Simulation summary

formula  case  functional  remark  result
HfO$_2$:Mg (3.12 cat%) in the monoclinic P21/c phase with compensating V_O on 1.56% of sites  lattice-matched to the polar phase's (001) plane under +1% biaxial strain, own minimum-energy orientation, cation disorder from a single Hf$_{31}$MgO$_{63}$ SQS  r2SCAN+rVV10  -  monoclinic angle 99.1 deg; crystal volume per cation-sublattice site 34.37 Å^3; average biaxial film stress σ$_f$ (compressive negative) 3.3 GPa
monoclinic (P21/c) ZrO2 with Sr on 3.12% of the cation sites and compensating vacancies on 1.56% of the O sites  clamped to the polar phase's (001) plane at -1% biaxial strain, in its own lowest orientation, one quasi-random Zr31SrO63 cell  r2SCAN+rVV10  -  monoclinic angle 98.0 deg; crystal volume per cation-sublattice site 34.60 Å^3; average biaxial film stress σ$_f$ (compressive negative) -5.0 GPa
monoclinic (P21/c) ZrO2 with Te on 3.12% of the cation sites  stress-free, one quasi-random Zr31TeO64 cell  r2SCAN+rVV10  -  monoclinic angle 99.1 deg; crystal volume per cation-sublattice site 35.26 Å^3
m-HfO$_2$ (P21/c) with Zr on 50% of cation sites, arranged so the dopants fill neighbouring cation planes in turn, the planes normal to the polar phase's b axis  Hf$_{16}$Zr$_{16}$O$_{64}$ cell at its equilibrium lattice parameters  r2SCAN+rVV10  -  monoclinic angle 99.2 deg; crystal volume per cation-sublattice site 34.64 Å^3
Hf$_{0.5}$Zr$_{0.5}$O$_2$:Lu (6.25 cat%) in the monoclinic P21/c phase with compensating V_O on 1.56% of sites  fully relaxed, single Hf$_{15}$Zr$_{15}$Lu$_2$O$_{63}$ SQS  r2SCAN+rVV10  -  monoclinic angle 99.1 deg; crystal volume per cation-sublattice site 34.90 Å^3
monoclinic (P21/c) ZrO2 with Ca on 3.12% of the cation sites and compensating vacancies on 1.56% of the O sites  clamped to the polar phase's (001) plane at -1% biaxial strain, in its own lowest orientation, one quasi-random Zr31CaO63 cell  r2SCAN+rVV10  -  monoclinic angle 98.2 deg; crystal volume per cation-sublattice site 34.54 Å^3; average biaxial film stress σ$_f$ (compressive negative) -5.2 GPa
monoclinic (P21/c) HfO2 with Mn on 3.12% of the cation sites and compensating vacancies on 1.56% of the O sites  stress-free, one quasi-random Hf31MnO63 cell  r2SCAN+rVV10  -  monoclinic angle 99.4 deg; crystal volume per cation-sublattice site 34.27 Å^3; total magnetic moment of the cell (spin only, ferromagnetic initialization) 5 μ_B
HfO$_2$:Yb (6.25 cat%) in the monoclinic P21/c phase with compensating V_O on 1.56% of sites  fully relaxed, single Hf$_{30}$Yb$_2$O$_{63}$ SQS  r2SCAN+rVV10  -  monoclinic angle 99.2 deg; crystal volume per cation-sublattice site 34.53 Å^3
Ga-Ta co-doped m-ZrO$_2$ (P21/c), 12.5 cat% Ga and 12.5 cat% Ta  fully relaxed, single Zr$_{24}$Ga$_4$Ta$_4$O$_{64}$ SQS  r2SCAN+rVV10  -  monoclinic angle 98.4 deg; crystal volume per cation-sublattice site 34.21 Å^3
monoclinic (P21/c) Hf0.5Zr0.5O2 with Sc on 12.5% of the cation sites and compensating vacancies on 3.12% of the O sites  clamped to the polar phase's (001) plane at -2% biaxial strain, in its own lowest orientation, one quasi-random Hf14Zr14Sc4O62 cell  r2SCAN+rVV10  -  monoclinic angle 98.0 deg; crystal volume per cation-sublattice site 33.54 Å^3; average biaxial film stress σ$_f$ (compressive negative) -10.3 GPa
monoclinic ZrO$_2$ (space group P21/c) in which lanthanum substitutes for 6.25% of the cations, filling one by one consecutive cation layers normal to b of the polar phase, and 1.56% of the oxygen sites are left empty to compensate  Zr$_{30}$La$_2$O$_{63}$ cell at its equilibrium lattice parameters  r2SCAN+rVV10  -  monoclinic angle 98.4 deg; crystal volume per cation-sublattice site 35.50 Å^3
monoclinic (P21/c) ZrO2 with In on 12.5% of the cation sites and compensating vacancies on 3.12% of the O sites  stress-free, one quasi-random Zr28In4O62 cell  r2SCAN+rVV10  -  monoclinic angle 99.1 deg; crystal volume per cation-sublattice site 35.40 Å^3
HfO$_2$:Y (18.8 cat%) in the monoclinic P21/c phase with compensating V_O on 4.69% of sites  fully relaxed, single Hf$_{26}$Y$_6$O$_{61}$ SQS  r2SCAN+rVV10  -  monoclinic angle 98.6 deg; crystal volume per cation-sublattice site 35.29 Å^3
monoclinic (P21/c) ZrO2 with Ce on 6.25% of the cation sites  clamped to the polar phase's (001) plane at -3% biaxial strain, in its own lowest orientation, one quasi-random Zr30Ce2O64 cell  r2SCAN+rVV10  the monoclinic phase is strongly distorted  monoclinic angle 98.3 deg; crystal volume per cation-sublattice site 34.35 Å^3; average biaxial film stress σ$_f$ (compressive negative) -11.7 GPa
Si-Ce co-doped m-HfO$_2$ (P21/c), 6.25 cat% Si and 6.25 cat% Ce  fully relaxed, single Hf$_{28}$Si$_2$Ce$_2$O$_{64}$ SQS  r2SCAN+rVV10  -  monoclinic angle 98.3 deg; crystal volume per cation-sublattice site 34.70 Å^3
monoclinic (P21/c) HfO2 with Te on 3.12% of the cation sites  stress-free, one quasi-random Hf31TeO64 cell  r2SCAN+rVV10  -  monoclinic angle 99.2 deg; crystal volume per cation-sublattice site 34.48 Å^3
Hf$_{0.5}$Zr$_{0.5}$O$_2$:Ca (6.25 cat%) in the monoclinic P21/c phase with compensating V_O on 3.12% of sites  lattice-matched to the polar phase's (001) plane under -2% biaxial strain, own minimum-energy orientation, cation disorder from a single Hf$_{15}$Zr$_{15}$Ca$_2$O$_{62}$ SQS  r2SCAN+rVV10  -  monoclinic angle 97.8 deg; crystal volume per cation-sublattice site 33.87 Å^3; average biaxial film stress σ$_f$ (compressive negative) -9.5 GPa
P21/c Hf$_{0.5}$Zr$_{0.5}$O$_2$ co-doped with 3.12% La and 3.12% Sc on the cation sublattice, charge-compensated by vacancies on 1.56% of O sites  fully relaxed, single Hf$_{15}$Zr$_{15}$LaScO$_{63}$ SQS  r2SCAN+rVV10  -  monoclinic angle 99.0 deg; crystal volume per cation-sublattice site 34.89 Å^3